First-principles data

- CSi7 [P-4m2], neutral Si vacancy (site 2 of 4), 32-atom cell: GGA-PBEsol (remark: doubtful) density of states within about 0.4 eV of the Fermi level 0.199 states/eV per atom
- cubic AlN (aluminum nitride) [F-43m], (110) surface, 6.2 Å thick layer: r²SCAN mean distance to the nearest neighbour 1.817 Å, distance between the film's outermost nuclei 4.595 Å, shortest distance between two atoms 1.780 Å
- D019 Zr3Al, (0001) surface, 10.0 Å thick layer: WC calculated band gap 0.00 eV; vs measured: bulk Zr3Al (Pm-3m): band gap = 0 eV (a metal, no gap)
- rhombohedral TaWMoN3 (tantalum tungsten molybdenum nitride) [R3], Bi incorporated on the Mo sublattice (Bi_{Mo}), 1 out of 4: GGA-PBEsol lattice constant a 5.056 Å, lattice constant c 8.715 Å, mean distance from the doped site to its 6 nearest neighbours 2.409 Å, change in volume per atom 4.854 %
- tetragonal Ti-Ru-Rh-Al compound TiRuRhAl [P4mm]: r2SCAN+rVV10 calculated band gap 0.00 eV
- cubic KCl (potassium chloride) [Pm-3m]: LDA lattice constant a 3.626 Å
- trigonal Ga5AlAs6 (gallium aluminum arsenide) [P3m1], Ge incorporated on the Ga sublattice (Ge_{Ga}) (site 1 of 5), 1 out of 15: SevenNet-0 (machine-learned potential) substitution energy 0.72 eV
- TiCoCuAl [Pmm2], (110) surface, 8.7 Å film: r²SCAN work function 4.45 eV